First-principles data

- Ba2Zn5Sn3 (Ibam, orthorhombic): DFT (r2SCAN) Ba 5d PDOS at EF (states/eV/Ba atom) 0.37, Zn 3d PDOS at EF (states/eV/Zn atom) 0.008, Sn 5s PDOS at EF (states/eV/Sn atom) 0.036, Sn 5p PDOS at EF (states/eV/Sn atom) 0.40
- SrNi2Ge (P6_3/mmc, hexagonal): DFT (r2SCAN) Sr 4d PDOS at EF (states/eV/Sr atom) 0.30, Ni 3d PDOS at EF (states/eV/Ni atom) 0.59, Ge 4s PDOS at EF (states/eV/Ge atom) 0.022, Ge 4p PDOS at EF (states/eV/Ge atom) 0.40
- SrCaMgGa (F-43m, cubic): DFT (r2SCAN) Sr 4d PDOS at EF (states/eV/Sr atom) 0.58, Ca 3d PDOS at EF (states/eV/Ca atom) 0.49, Ga 4s PDOS at EF (states/eV/Ga atom) 0.023, Ga 4p PDOS at EF (states/eV/Ga atom) 0.79
- La3SeS3 (R-3, rhombohedral): r2SCAN+rVV10 La 5d PDOS at EF (states/eV/La atom) 0.80, La 4f PDOS at EF (states/eV/La atom) 0.10, Se 4p PDOS at EF (states/eV/Se atom) 0.041, S 3p PDOS at EF (states/eV/S atom) 0.039
- BaPtSb2 (Cmcm, orthorhombic): r2SCAN+rVV10 Ba 5d PDOS at EF (states/eV/Ba atom) 0.19, Pt 5d PDOS at EF (states/eV/Pt atom) 0.24, Sb 5s PDOS at EF (states/eV/Sb atom) 0.047, Sb 5p PDOS at EF (states/eV/Sb atom) 0.33
- HgH2F3 (P2_1/m, monoclinic): r2SCAN+rVV10 Hg 5d PDOS at EF (states/eV/Hg atom) 0.011, H 1s PDOS at EF (states/eV/H atom) 0.001, F 2p PDOS at EF (states/eV/F atom) 0.009
- Ag2Au9Ga4 (P-3m1, trigonal): DFT (r2SCAN) Ag 4d PDOS at EF (states/eV/Ag atom) 0.062, Au 5d PDOS at EF (states/eV/Au atom) 0.11, Ga 4s PDOS at EF (states/eV/Ga atom) 0.17, Ga 4p PDOS at EF (states/eV/Ga atom) 0.45
- V4CrMn5 (P4/mmm): DFT (r2SCAN) V 3d PDOS at EF (states/eV/V atom) 0.65, Cr 3d PDOS at EF (states/eV/Cr atom) 0.37, Mn 3d PDOS at EF (states/eV/Mn atom) 0.29
- Hf3Ge (I-4, tetragonal): DFT (r2SCAN) Hf 5d PDOS at EF (states/eV/Hf atom) 0.89, Ge 4s PDOS at EF (states/eV/Ge atom) 0.018, Ge 4p PDOS at EF (states/eV/Ge atom) 0.15
- U2OsAl3 (P6_3/mmc, hexagonal): DFT (r2SCAN) U 6d PDOS at EF (states/eV/U atom) 0.36, U 5f PDOS at EF (states/eV/U atom) 1.67, Os 5d PDOS at EF (states/eV/Os atom) 0.27, Al 3p PDOS at EF (states/eV/Al atom) 0.14
- La2MgIr3Sn4 (P-4m2): DFT (r2SCAN) La 5d PDOS at EF (states/eV/La atom) 0.72, La 4f PDOS at EF (states/eV/La atom) 0.094, Ir 5d PDOS at EF (states/eV/Ir atom) 0.67, Sn 5s PDOS at EF (states/eV/Sn atom) 0.028, Sn 5p PDOS at EF (states/eV/Sn atom) 0.44
- Sc2GeAs (Cmcm, orthorhombic): DFT (r2SCAN) Sc 3d PDOS at EF (states/eV/Sc atom) 0.46, Ge 4s PDOS at EF (states/eV/Ge atom) 0.004, Ge 4p PDOS at EF (states/eV/Ge atom) 0.26, As 4s PDOS at EF (states/eV/As atom) 0.001, As 4p PDOS at EF (states/eV/As atom) 0.052